DFT results

formula  space group  theory  E$_f$ [eV atom⁻¹]
Al2 C2 Ca1  P$\bar{3}$m1  r²SCAN  -0.4